Task: estimate the PET-MAD-S 1.6+D3(BJ) (machine-learned potential) result for cubic CsBaHgSb (F-43m, no. 216).
Answer: longitudinal speed of sound in a polycrystal 2.497 km/s, transverse speed of sound in a polycrystal 1.345 km/s and elastic Debye temperature 131.3 K

Task: estimate the PET-OMat-S (machine-learned potential) result for cubic Rh6SnSb (Fm-3m, no. 225).
Answer: longitudinal speed of sound in a polycrystal 5.186 km/s, transverse speed of sound in a polycrystal 2.767 km/s and elastic Debye temperature 369.1 K

Q: What does HSE give for monoclinic Ti3NbAl4 (Pm, no. 6)?
A: The longitudinal speed of sound in a polycrystal is 7.369 km/s, the transverse speed of sound in a polycrystal is 4.246 km/s and the elastic Debye temperature is 556.0 K.

Q: What does GGA-PBEsol give for orthorhombic NiAsS (Pmn2_1, no. 31)?
A: The longitudinal speed of sound in a polycrystal is 5.850 km/s, the transverse speed of sound in a polycrystal is 3.076 km/s and the elastic Debye temperature is 413.2 K.